BaSrW2O8 (#119) by vdW-DF3-opt1 (remark: doubtful) => hole effective mass m_h* harmonically averaged over directions 2.633 m0
Cu2HfS3 (#11) by r2SCAN+D3(BJ) => hole effective mass m_h* harmonically averaged over directions 0.536 m0
AgCuAl2Te4 (#121) by PBEsol => hole effective mass m_h* harmonically averaged over directions 0.204 m0, G_Hill 20.55 GPa, Young's modulus E in the Hill approximation 54.73 GPa, C11 71.45 GPa, C12 46.54 GPa, C13 45.07 GPa
AsSe2 (C2/m), sheet, 2 layers by optB88-vdW => hole effective mass m_h* harmonically averaged over directions 0.236 m0
Sb2STe2 (#10) by HSE06+D3(BJ) (remark: doubtful: the gap is so narrow that the bands may be inverted) => hole effective mass m_h* harmonically averaged over directions 0.076 m0
Sc2SbAsS6 (#6) by LDA => hole effective mass m_h* harmonically averaged over directions 0.785 m0, G_Hill 21.66 GPa, Young's modulus E in the Hill approximation 55.63 GPa, maximum zone-centre vibrational frequency of the computational cell 345.3 cm⁻¹, Poisson's ratio (Voigt–Reuss–Hill average) 0.284
Ag2GaBO4 (#82) by TASK (remark: doubtful) => hole effective mass m_h* harmonically averaged over directions 3.120 m0
BaMgBiF (P4/nmm) by r2SCAN+D3(BJ)-ATM => hole effective mass m_h* harmonically averaged over directions 0.396 m0
InAl2PSb2 (#44) by optB86b-vdW => hole effective mass m_h* harmonically averaged over directions 0.157 m0
Y2ScAg3S6 (#157) by WC (remark: doubtful) => hole effective mass m_h* harmonically averaged over directions 0.515 m0
RbIBr2 (rubidium dibromoiodide) (#12) by HSE06 (remark: doubtful) => hole effective mass m_h* harmonically averaged over directions 1.465 m0
CsRbSrSe2O8 (#160) by r2SCAN (remark: doubtful) => hole effective mass m_h* harmonically averaged over directions 7.855 m0